crystal & case & functional & remark & result \\
\hline
a-HfO$_{2}$ with a surface OH coverage of 6.7 per nm² & reaction Hf(NMe2)4 → HfC8H24N4(H)* (in which the surface's O-H bond parts, with what it took from the surface in brackets; Hf(NMe2)4 = tetrakis(dimethylamido)hafnium) at a full inhibitor layer of 1-hexyne (bound by BuCCH + OH* → C6H9* + H2O; 5.0 per nm²), surface cell area 1.19 nm², p = 10 Pa & transition-state theory on r²SCAN+rVV10 & not checked against measurements; a higher saddle may lie on the way; a product has no bond to the surface, and might desorb; an unconfirmed saddle; one patch of a glass that a learned potential made; the inhibitors move aside, over an unknown barrier; the product can fall back, so it assumes a further step that takes 1 s; with estimated vibrations & log10 of the net rate per site in s⁻¹, ignoring competing reactions (150 °C) -45.3; log10 of the net rate per site in s⁻¹, ignoring competing reactions (250 °C) -40.6; log10 of the net rate per site in s⁻¹, ignoring competing reactions (350 °C) -37.4 \\
clean tungsten (110) surface & reaction [C4H9S]* + HfI4 → I* + [C4H9S]HfI3 at a full inhibitor layer of butanethiol (bound by BuSH → C4H9S* + ½ H2; 6.1 per nm²), surface cell area 1.48 nm², p = 10 Pa & transition-state theory on optB88-vdW//r²SCAN+rVV10 & not checked against measurements; an inhibitor lifts off the surface, over an unknown barrier; from a constrained structure, not a true saddle; the final products' energy is unknown; with estimated vibrations & log10 of the net rate per site in s⁻¹, ignoring competing reactions (150 °C) -43.5; log10 of the net rate per site in s⁻¹, ignoring competing reactions (250 °C) -35.6; log10 of the net rate per site in s⁻¹, ignoring competing reactions (350 °C) -30.2 \\
a-SiO$_{2}$ with a surface OH coverage of 4.1 per nm² & reaction Mo(MeCp)(CO)2(NO) → Mo(MeCp)(CO)(NO)* + CO (Mo(MeCp)(CO)2(NO) = dicarbonyl(methylcyclopentadienyl)(nitrosyl)molybdenum) at a full inhibitor layer of acetic acid (bound by AcOH + OH* → C2H3O2* + H2O; 3.4 per nm²), less one molecule per cell,, surface cell area 1.45 nm², p = 10 Pa & transition-state theory on HSE06-D3(BJ)//r²SCAN+rVV10 & not checked against measurements; an unconfirmed saddle; one patch of a glass that a learned potential made; the slab has a lower form; with estimated vibrations & log10 of the net rate per site in s⁻¹, ignoring competing reactions (150 °C) -15.4; log10 of the net rate per site in s⁻¹, ignoring competing reactions (250 °C) -12.9; log10 of the net rate per site in s⁻¹, ignoring competing reactions (350 °C) -11.1 \\
bare TiN(100) & reaction Mo(cht)(CO)3 → C10H7MoO3* + H* (by C-H scission, on the surface's metal atoms; Mo(cht)(CO)3 = tricarbonyl(cycloheptatriene)molybdenum) at a full inhibitor layer of pyridine (bound by pyridine → C5H4N* + ½ H2; 4.5 per nm²), 1.78 nm² cell, gas at 10 Pa & transition-state theory on r²SCAN+rVV10 & not checked against measurements; a higher saddle may lie on the way; its electronic state is in doubt; other bonds change too; with estimated vibrations & log10 of the net rate per site in s⁻¹, ignoring competing reactions (150 °C) -32.5; log10 of the net rate per site in s⁻¹, ignoring competing reactions (250 °C) -26.9; log10 of the net rate per site in s⁻¹, ignoring competing reactions (350 °C) -23.1 \\
bare Ru(0001) & reaction [C4H9S]* + Si(OH)(OtBu)3 → OH* + [C4H9S]Si(OtBu)3 (Si(OH)(OtBu)3 = tris(tert-butoxy)(hydroxy)silane) at a full inhibitor layer of butanethiol (bound by BuSH → C4H9S* + ½ H2; 5.7 per nm²), less one molecule per cell,, 1.57 nm² cell, gas at 10 Pa & transition-state theory on r²SCAN+rVV10 & not checked against measurements; a surface atom is drawn up, over an unknown barrier; an inhibitor lifts off the surface, over an unknown barrier; from a constrained structure, not a true saddle; the final products' energy is unknown; with estimated vibrations & log10 of the net rate per site in s⁻¹, ignoring competing reactions (150 °C) -81.0; log10 of the net rate per site in s⁻¹, ignoring competing reactions (250 °C) -66.0; log10 of the net rate per site in s⁻¹, ignoring competing reactions (350 °C) -55.7 \\
clean copper (111) surface & reaction [C6H5N]H* + SiH2(NEt2)2 → [C6H5N]SiH2(NEt2)* + HNEt2 (SiH2(NEt2)2 = bis(diethylamino)silane) at a full inhibitor layer of aniline (bound by aniline → C6H6N* + ½ H2; 5.4 per nm²), less one molecule per cell,, surface cell area 1.48 nm², p = 10 Pa & transition-state theory on rev-vdW-DF2//r²SCAN+rVV10 & not checked against measurements; a higher saddle may lie on the way; an unconfirmed saddle; with estimated vibrations & log10 of the net rate per site in s⁻¹, ignoring competing reactions (150 °C) -25.5; log10 of the net rate per site in s⁻¹, ignoring competing reactions (250 °C) -21.2; log10 of the net rate per site in s⁻¹, ignoring competing reactions (350 °C) -18.2 \\
amorphous Si$_{3}$N$_{4}$ slab terminated by F (4.3 per nm²) and NH (4.3 per nm²) & reaction N-H* + Ru(dmbd)(CO)3 → N-Ru(CO)3(dmbd·H)* (Ru(dmbd)(CO)3 = tricarbonyl(2,3-dimethylbutadiene)ruthenium), surface cell area 1.16 nm², p = 10 Pa & transition-state theory on rev-vdW-DF2//r²SCAN+rVV10 & this method missed its lab check on sticking probabilities; its edge-sharing tetrahedra may be unusually reactive; one patch of a glass that a learned potential made; the product can fall back, so it assumes a further step that takes 1 s; the slab has a lower form; with estimated vibrations & log10 of the net rate per site in s⁻¹, ignoring competing reactions (150 °C) -16.2; log10 of the net rate per site in s⁻¹, ignoring competing reactions (250 °C) -14.9; log10 of the net rate per site in s⁻¹, ignoring competing reactions (350 °C) -15.0; log10 of the net rate per site in s⁻¹, ignoring competing reactions (450 °C) -15.0 \\
(110)-oriented Mo with a (2×1) superstructure of O in threefold hollows (one O per two surface Mo atoms) & reaction Hf(NMe2)4 → HfC6H18N3* + C2H6N* (Hf(NMe2)4 = tetrakis(dimethylamido)hafnium) at a full inhibitor layer of aniline (bound by aniline → C6H6N* + ½ H2; 3.9 per nm²), less one molecule per cell,, surface cell area 1.82 nm², p = 10 Pa & transition-state theory on optB88-vdW//r²SCAN+rVV10 & not checked against measurements; from a constrained structure, not a true saddle; the inhibitors move aside, over an unknown barrier; the product can fall back, so it assumes a further step that takes 1 s; the top may be a constrained point on the way into the layer; with estimated vibrations & log10 of the net rate per site in s⁻¹, ignoring competing reactions (150 °C) -20.9; log10 of the net rate per site in s⁻¹, ignoring competing reactions (250 °C) -20.9; log10 of the net rate per site in s⁻¹, ignoring competing reactions (350 °C) -20.8 \\